Simulation summary

compound; space group; theory; result
Sr6Rh2Au; P-31m; r²SCAN; "absorption of a small sphere in water (400 to 700 nm) 38 μm²/μm³; absorption of a small sphere in water (700 to 1350 nm) 8.2 μm²/μm³"
NaPtPaSe3; Cmcm; r²SCAN; calculated band gap 0.45 eV
BaPtO3; C2/m; r²SCAN; "electron density of states mass 3.8 m_e; effective density of conduction states at 300 K 1.9e+20 per cm³; distance to the next conduction band 0.09 eV; hole mass 2.6 m_e; hole density of states mass 5.3 m_e; effective density of valence states at 300 K 3e+20 per cm³"
NaAg2CuCl5; Cmc21; r2SCAN+U+rVV10; "mean Bader basin volume (Na) 9.0 Å³; mean Bader basin volume (Ag) 21.0 Å³; mean Bader basin volume (Cu) 13.4 Å³; mean Bader basin volume (Cl) 28.4 Å³"